Within DFT (r2SCAN), YbPuRu$_2$ in R$\bar{3}$m, rhombohedral is found to have an interband contribution to ε$_2$ at 3 eV of 19 and an interband contribution to ε$_2$ at 5 eV of 10.

Ti$_2$Pd$_3$Pt in Cmmm, orthorhombic was studied in DFT (r2SCAN), where its interband contribution to ε$_2$ at 3 eV equals 25 and its interband contribution to ε$_2$ at 5 eV equals 7.8.

Within DFT (r2SCAN), Mg$_7$Pd$_2$Zn in P3m1, trigonal is found to have an interband contribution to ε$_2$ at 0.5 eV of 119, an interband contribution to ε$_2$ at 0.75 eV of 56, an interband contribution to ε$_2$ at 1 eV of 32, an interband contribution to ε$_2$ at 1.25 eV of 19, an interband contribution to ε$_2$ at 1.5 eV of 12 and an interband contribution to ε$_2$ at 2 eV of 16.

Within r2SCAN+rVV10, HgSnAs$_2$ in I$\bar{4}$2d, tetragonal is found to have an interband contribution to ε$_2$ at 0.5 eV of 5.7, an interband contribution to ε$_2$ at 0.75 eV of 6.1, an interband contribution to ε$_2$ at 1 eV of 7.7, an interband contribution to ε$_2$ at 1.25 eV of 14, an interband contribution to ε$_2$ at 1.5 eV of 19 and an interband contribution to ε$_2$ at 2 eV of 12.

Within DFT (r2SCAN), Ca$_6$Sn$_2$ON in Fm$\bar{3}$m, cubic is found to have an interband contribution to ε$_2$ at 0.5 eV of 4.5, an interband contribution to ε$_2$ at 0.75 eV of 2.6, an interband contribution to ε$_2$ at 1 eV of 2.2, an interband contribution to ε$_2$ at 1.25 eV of 1.9, an interband contribution to ε$_2$ at 1.5 eV of 1.7 and an interband contribution to ε$_2$ at 2 eV of 2.5.

Within DFT (r2SCAN), LaCrMnC$_2$ in I$\bar{4}$m2, tetragonal is found to have an interband contribution to ε$_2$ at 0.5 eV of 26, an interband contribution to ε$_2$ at 0.75 eV of 41, an interband contribution to ε$_2$ at 1 eV of 35, an interband contribution to ε$_2$ at 1.25 eV of 30, an interband contribution to ε$_2$ at 1.5 eV of 28 and an interband contribution to ε$_2$ at 2 eV of 16.

Within DFT (r2SCAN), Y$_5$Zn$_4$Ga in P4/mmm, tetragonal is found to have an interband contribution to ε$_2$ at 0.5 eV of 17, an interband contribution to ε$_2$ at 0.75 eV of 10, an interband contribution to ε$_2$ at 1 eV of 13, an interband contribution to ε$_2$ at 1.25 eV of 22, an interband contribution to ε$_2$ at 1.5 eV of 25 and an interband contribution to ε$_2$ at 2 eV of 19.

BaSr$_2$Ag$_6$ in P6/mmm, hexagonal was studied in DFT (r2SCAN), where its interband contribution to ε$_2$ at 3 eV equals 5.3 and its interband contribution to ε$_2$ at 5 eV equals 3.5.

Within DFT (r2SCAN), MoAuAl$_2$ in P4/mmm, tetragonal is found to have an interband contribution to ε$_2$ at 0.5 eV of 11, an interband contribution to ε$_2$ at 0.75 eV of 10, an interband contribution to ε$_2$ at 1 eV of 11, an interband contribution to ε$_2$ at 1.25 eV of 16, an interband contribution to ε$_2$ at 1.5 eV of 14 and an interband contribution to ε$_2$ at 2 eV of 18.

Within DFT (r2SCAN), CaRuRhP$_2$ in I$\bar{4}$m2, tetragonal is found to have an interband contribution to ε$_2$ at 0.5 eV of 28, an interband contribution to ε$_2$ at 0.75 eV of 29, an interband contribution to ε$_2$ at 1 eV of 23, an interband contribution to ε$_2$ at 1.25 eV of 17, an interband contribution to ε$_2$ at 1.5 eV of 17 and an interband contribution to ε$_2$ at 2 eV of 16.

TiTaC$_2$ in P4/mmm, tetragonal was studied in DFT (r2SCAN), where its interband contribution to ε$_2$ at 3 eV equals 12 and its interband contribution to ε$_2$ at 5 eV equals 11.

CaRu$_2$GeSi in I4mm, tetragonal was studied in DFT (r2SCAN), where its interband contribution to ε$_2$ at 0.5 eV equals 26, its interband contribution to ε$_2$ at 0.75 eV equals 38, its interband contribution to ε$_2$ at 1 eV equals 35, its interband contribution to ε$_2$ at 1.25 eV equals 24, its interband contribution to ε$_2$ at 1.5 eV equals 17 and its interband contribution to ε$_2$ at 2 eV equals 15.